First-principles data

C10H12AgF3N2O2 [P-1] by r2SCAN+rVV10 shifted to the HSE06 gap → threshold energy for direct absorption of 1 per micrometer 3.84 eV, calculated optical absorption onset relative to E_g 0.02 eV, threshold energy for direct absorption of 10 per micrometer 4.69 eV, absorption coefficient at 589 nm from direct transitions 0.00 per μm, ideal solar cell efficiency for a 0.5 μm thick absorber with direct absorption only 0.2 %
MnSn₂Cl₆ [P4₂/mnm, no. 136] by r2SCAN+U+rVV10 shifted to the HSE06 gap → threshold energy for direct absorption of 1 per micrometer 3.79 eV, calculated optical absorption onset relative to E_g 0.32 eV, threshold energy for direct absorption of 10 per micrometer 3.93 eV, absorption coefficient at 589 nm from direct transitions 0.00 per μm, ideal solar cell efficiency for a 0.5 μm thick absorber with direct absorption only 0.4 %
Na₂FeCl₄ [Pbam, no. 55] by r2SCAN+U shifted to the HSE06 gap → threshold energy for direct absorption of 1 per micrometer 4.24 eV, calculated optical absorption onset relative to E_g 0.17 eV, threshold energy for direct absorption of 10 per micrometer 5.51 eV, absorption coefficient at 589 nm from direct transitions 0.00 per μm, ideal solar cell efficiency for a 0.5 μm thick absorber with direct absorption only 0.0 %
RbLaBeSe₃ [Cmcm, no. 63] by r2SCAN+rVV10 shifted to the HSE06 gap → threshold energy for direct absorption of 1 per micrometer 3.29 eV, calculated optical absorption onset relative to E_g 0.21 eV, threshold energy for direct absorption of 10 per micrometer 3.78 eV, absorption coefficient at 589 nm from direct transitions 0.00 per μm, ideal solar cell efficiency for a 0.5 μm thick absorber with direct absorption only 2.1 %
KPbCoBr₅ [C2/c, no. 15] by r2SCAN+U+rVV10 shifted to the HSE06 gap → threshold energy for direct absorption of 1 per micrometer 3.49 eV, calculated optical absorption onset relative to E_g 0.06 eV, threshold energy for direct absorption of 10 per micrometer 4.74 eV, absorption coefficient at 589 nm from direct transitions 0.00 per μm, ideal solar cell efficiency for a 0.5 μm thick absorber with direct absorption only 1.3 %
Rb₃NaZn₂H₈ [P3̄m1, no. 164] by r2SCAN shifted to the HSE06 gap → threshold energy for direct absorption of 1 per micrometer 5.36 eV, calculated optical absorption onset relative to E_g 0.40 eV, threshold energy for direct absorption of 10 per micrometer 5.62 eV, absorption coefficient at 589 nm from direct transitions 0.00 per μm, ideal solar cell efficiency for a 0.5 μm thick absorber with direct absorption only 0.0 %
Li₂CeYF₈ [I4̄, no. 82] by r2SCAN+U shifted to the HSE06 gap → threshold energy for direct absorption of 1 per micrometer 6.94 eV, calculated optical absorption onset relative to E_g 2.07 eV, threshold energy for direct absorption of 10 per micrometer 6.99 eV, absorption coefficient at 589 nm from direct transitions 0.00 per μm, ideal solar cell efficiency for a 0.5 μm thick absorber with direct absorption only 0.0 %
LiBaCeCl₆ [P3̄1c, no. 163] by r2SCAN+U shifted to the HSE06 gap → threshold energy for direct absorption of 1 per micrometer 6.22 eV, calculated optical absorption onset relative to E_g 1.39 eV, threshold energy for direct absorption of 10 per micrometer 7.89 eV, absorption coefficient at 589 nm from direct transitions 0.00 per μm, ideal solar cell efficiency for a 0.5 μm thick absorber with direct absorption only 0.0 %
CsBeBr₃ [C2/m, no. 12] by r2SCAN+rVV10 shifted to the HSE06 gap → threshold energy for direct absorption of 1 per micrometer 6.31 eV, calculated optical absorption onset relative to E_g 0.15 eV, threshold energy for direct absorption of 10 per micrometer 6.76 eV, absorption coefficient at 589 nm from direct transitions 0.00 per μm, ideal solar cell efficiency for a 0.5 μm thick absorber with direct absorption only 0.0 %
Cs₃ZnBr₅ [I4/mcm, no. 140] by r2SCAN+rVV10 shifted to the HSE06 gap → threshold energy for direct absorption of 1 per micrometer 5.13 eV, calculated optical absorption onset relative to E_g 0.08 eV, threshold energy for direct absorption of 10 per micrometer 6.00 eV, absorption coefficient at 589 nm from direct transitions 0.00 per μm, ideal solar cell efficiency for a 0.5 μm thick absorber with direct absorption only 0.0 %
Lu₂Si₂O₇ [P1̄, no. 2] by r2SCAN shifted to the HSE06 gap → threshold energy for direct absorption of 1 per micrometer 7.01 eV, calculated optical absorption onset relative to E_g 0.64 eV, threshold energy for direct absorption of 10 per micrometer 7.77 eV, absorption coefficient at 589 nm from direct transitions 0.00 per μm, ideal solar cell efficiency for a 0.5 μm thick absorber with direct absorption only 0.0 %
Al₂Se₂S [I4₁md, no. 109] by r2SCAN+rVV10 shifted to the HSE06 gap → threshold energy for direct absorption of 1 per micrometer 4.08 eV, calculated optical absorption onset relative to E_g 0.57 eV, threshold energy for direct absorption of 10 per micrometer 4.91 eV, absorption coefficient at 589 nm from direct transitions 0.00 per μm, ideal solar cell efficiency for a 0.5 μm thick absorber with direct absorption only 0.2 %